Calculated properties

Within DFT-r2SCAN, EuNi2Ga3 (space group Cmcm) is found to have a density of 8.06 g cm⁻³, a formation energy ΔEcp relative to the most competing phases of -46 meV/atom, a cohesive energy (E_coh) of 3.89 eV/atom and a N(EF) of 0.59 per eV per atom.

Within r2SCAN+rVV10, wurtzite ZnO is found to have a density of 5.77 g cm⁻³, a formation energy ΔEcp relative to the most competing phases of -954 meV/atom and a cohesive energy (E_coh) of 3.93 eV/atom. When ZnO (P63mc) is measured, the density is 5.61 g/cm³ (theoretical density) and the cohesive energy is 728.18 kJ/mol (enthalpy of atomisation at 298.15 K).

Within DFT-r2SCAN, Gd3RuO7 (space group Cmcm) is found to have a density of 7.90 g cm⁻³, a formation energy ΔEcp relative to the most competing phases of -9 meV/atom and a cohesive energy (E_coh) of 6.44 eV/atom.

Within DFT-r2SCAN, tetragonal tungsten bronze Ba3Nb5O15 is found to have a density of 5.82 g cm⁻³, a formation energy ΔEcp relative to the most competing phases of 1 meV/atom, a cohesive energy (E_coh) of 6.64 eV/atom and a N(EF) of 0.11 per eV per atom.

Pr2Co2SnC (space group Immm) was studied in DFT-r2SCAN, where its density equals 7.40 g cm⁻³, its formation energy ΔEcp relative to the most competing phases equals 111 meV/atom and its N(EF) equals 0.88 per eV per atom.

CuMnP2Se6 (space group C2) was studied in r2SCAN+rVV10, where its density equals 4.80 g cm⁻³, its formation energy ΔEcp relative to the most competing phases equals 3 meV/atom, its cohesive energy (E_coh) equals 3.40 eV/atom and its N(EF) equals 0.33 per eV per atom.

YS2 (space group C2/m) was studied in DFT-r2SCAN, where its density equals 3.69 g cm⁻³, its formation energy ΔEcp relative to the most competing phases equals 3 meV/atom and its cohesive energy (E_coh) equals 5.35 eV/atom. As measured, YS2 (phase not stated) has a density of 4.35 g/cm³ (x-ray).

Within DFT-r2SCAN, Mg2Rh3Si (space group Cmmm) is found to have a density of 7.74 g cm⁻³, a formation energy ΔEcp relative to the most competing phases of -32 meV/atom, a cohesive energy (E_coh) of 4.84 eV/atom and a N(EF) of 0.21 per eV per atom.

Within r2SCAN+rVV10, Ca2AsI (space group R-3m) is found to have a density of 3.85 g cm⁻³, a formation energy ΔEcp relative to the most competing phases of -42 meV/atom and a cohesive energy (E_coh) of 3.89 eV/atom.

Rb3ErF6 (space group Fm-3m) was studied in r2SCAN+rVV10, where its density equals 4.23 g cm⁻³ and its formation energy ΔEcp relative to the most competing phases equals 72 meV/atom.

MnNi4Ga3 (space group P4/mmm) was studied in DFT-r2SCAN, where its density equals 8.64 g cm⁻³, its formation energy ΔEcp relative to the most competing phases equals 32 meV/atom, its cohesive energy (E_coh) equals 4.16 eV/atom and its N(EF) equals 0.48 per eV per atom.

Within r2SCAN+D4, PuBr2Cl2 (space group Cmmm) is found to have a density of 4.90 g cm⁻³ and a formation energy ΔEcp relative to the most competing phases of 53 meV/atom.